First-principles data

optPBE-vdW predicts that intermetallic Ag$_{3}$Cd in #221 (with the lattice vectors of Ag$_{3}$In) has a bulk modulus K of 68 GPa. PET-OMAD-S (machine-learned potential) predicts that the sodium lithium niobium sulfide NaLiNb$_{2}$S$_{4}$ in #164 has a bulk modulus K of 79 GPa. MACE-MPA-0 (machine-learned potential) gives intermetallic Ni$_{3}$Pd in #139 a bulk modulus K of 193 GPa. SCAN predicts that the barium zirconium lead oxide Ba$_{2}$ZrPbO$_{6}$ in #123 has a bulk modulus K of 146 GPa. SevenNet-l3i5 (machine-learned potential) gives intermetallic NbMoCo$_{10}$ in #148 a bulk modulus K of 201 GPa. MACE-MPA-0 (machine-learned potential) gives intermetallic Co$_{3}$Pd$_{5}$ in #10 (remark: not the ground state) a bulk modulus K of 167 GPa. DFT-PBEsol gives intermetallic Nb$_{8}$Pb in #139 a bulk modulus K of 166 GPa. DFT-r2SCAN predicts that Al$_{5}$As$_{4}$Bi in #82 has a bulk modulus K of 69 GPa.